{"compound": "HfZrO4 (HZO)", "space_group": "I4_1/a, #88", "system": "(110) face, 3.6 Å thin film", "method": "HSE06@PBE", "calculated energy band gap [eV]": 5.57}
{"compound": "CoNiB2", "space_group": "Amm2, #38", "method": "DFT-PBE", "remark": "doubtful: it includes the strain energy of another functional's geometry", "E_form [eV atom⁻¹]": -0.31}
{"compound": "Hf2SiGeO8", "space_group": "Cmmm, #65", "method": "HSE06@PBE", "calculated energy band gap [eV]": 3.47}
{"compound": "ZrSnN2Cl2", "space_group": "C2/m", "system": "sheet, 2 layers", "method": "PBE+D3(BJ)", "CBM depth below vacuum [eV]": 5.68}
{"compound": "Ca2N (dicalcium nitride)", "space_group": "R-3m, #166", "system": "(11-20) face, 5.3 Å thin film", "experimental value": "Ca2N (R-3m): work function 2.6 eV (plane perpendicular to the anionic electron layer)", "method": "DFT-PBEsol", "E_vac − E_F [eV]": 2.43}
{"compound": "In2GaAlN4", "space_group": "P3m1, #156", "system": "V_{In}^{×} (site 1 of 2), 32-atom supercell", "method": "DFT (LDA)", "total magnetic moment per cell [μB]": 2.908, "maximum local spin moment [μB]": 0.249}
{"compound": "B1 aluminum arsenide", "method": "PBEsol+SOC", "electronic DOS in a window of about ±0.2 eV centered on the Fermi energy [states/eV per atom]": 0.393, "average band velocity magnitude at E_F [10⁵ m/s]": 7.374}
{"compound": "Cd2SnO4 (cadmium stannate)", "space_group": "Pbam, #55", "method": "DFT-PBEsol", "E_form [eV atom⁻¹]": -1.40}
{"compound": "OsCoSb4", "space_group": "P2/m, #10", "method": "DFT (LDA)", "remark": "doubtful", "electronic DOS in a window of about ±0.2 eV centered on the Fermi energy [states/eV per atom]": 0.174}
{"compound": "HfZr4C2N3", "space_group": "Cm, #8", "system": "B_{C} (site 1 of 2), on 1 of 6 sublattice sites", "method": "DFT-PBE", "remark": "doubtful: it includes the strain energy of another functional's geometry", "substitution energy [eV]": 1.06}
{"compound": "InAlS3", "space_group": "R-3, #148", "system": "Sn_{Al}, on 1 of 6 sublattice sites", "method": "DFT-PBEsol", "lattice parameter a [Å]": 6.338, "unit cell dimension c [Å]": 17.24, "avg. dopant–NN distance (6 neighbors) [Å]": 2.608, "change in average atomic volume [%]": 3.023}
{"compound": "TiSi (titanium monosilicide)", "space_group": "Cmmm, #65", "system": "(100) face, 7.2 Å thin film", "method": "DFT-PBEsol", "surface formation energy [J/m²]": 1.75}
{"compound": "Hf2TiCN2", "space_group": "P3m1, #156", "system": "(11-20) face, 7.9 Å thin film", "method": "DFT-PBEsol", "surface formation energy [J/m²]": 3.29}
{"compound": "AuInSn", "system": "film with its surfaces parallel to the (110) planes, thickness ~9 Å, Bi replacing the outermost In atoms", "method": "PW91", "E_vac − E_F [eV]": 4.20}
{"compound": "GeSi2O6", "space_group": "C2, #5", "system": "H_{O} (site 2 of 3), doped with 16.7% hydrogen", "method": "HSE06@PBE", "calculated max. energy gap near E_F [eV]": 3.570, "calculated energy gap between occupied and unoccupied states [eV]": 1.788, "total magnetic moment per cell [μB]": 1, "maximum local spin moment [μB]": 0.210}
{"compound": "ScMn2 Laves phase", "method": "DFT-r2SCAN", "electronic DOS in a window of about ±0.4 eV centered on the Fermi energy [states/eV per atom]": 1.038}
{"compound": "CuAu-type NiPt", "method": "DFT-PBE", "lattice parameter a [Å]": 2.715, "unit cell dimension c [Å]": 3.633, "ρ [g/cm3]": 15.74, "mean nearest-neighbour distance [Å]": 2.643, "separation of the closest pair of atoms [Å]": 2.643}
{"compound": "Sn2Sb2Te5", "space_group": "R3m, #160", "system": "Mg_{Sb} (site 1 of 2), doped with 25% magnesium", "method": "r2SCAN+rVV10", "calculated energy gap between occupied and unoccupied states [eV]": 0.000}
{"compound": "InGa3Se4", "system": "Ge_{In} in a sheet, on 1 of 4 sublattice sites", "method": "PBEsol+D3", "remark": "doubtful: it includes the strain energy of another functional's geometry", "substitution energy [eV]": 1.35}
{"compound": "BP", "space_group": "P63/mmc", "system": "sheet, 3 layers", "method": "rev-vdW-DF2", "CBM depth below vacuum [eV]": 5.14}
{"compound": "Cs3RbBr2I2", "space_group": "R-3m", "system": "(10-10) surface, 4.5 Å film", "method": "DFT-PBEsol", "surface formation energy [J/m²]": 0.17}
{"compound": "PdNi", "space_group": "R-3m", "system": "(10-10) surface, 3.8 Å film", "method": "DFT-PBEsol", "mean nearest-neighbour distance [Å]": 2.452, "vertical distance between the film's topmost and bottommost nuclei [Å]": 2.778, "separation of the closest pair of atoms [Å]": 2.336}
{"compound": "WMoSe4", "space_group": "P-6m2", "system": "Cl substituting for Se (next to 3 Mo), 6.25% Cl", "method": "DFT-PBE", "remark": "doubtful", "total magnetic moment per cell [μB]": 0.118, "maximum local spin moment [μB]": 0.041}
{"compound": "BiSb3Te6", "space_group": "Pm", "method": "PBE+D3(BJ)", "lattice parameter a [Å]": 7.455, "b lattice parameter [Å]": 4.298, "unit cell dimension c [Å]": 10.32, "ρ [g/cm3]": 6.932, "mean nearest-neighbour distance [Å]": 3.030, "β (conventional cell) [deg]": 103.9}